Computed values

| crystal | system | theory | shortest non-bonded adsorbate Si to surface Se distance [angstrom] | largest change in Si-H bond length on adsorption [angstrom] |
|---|---|---|---|---|
| SiH4 adsorbed on monolayer MoSe2 (freestanding) | coverage 0.66 per nm², intact | r²SCAN+rVV10 | 3.56 | 0.002 |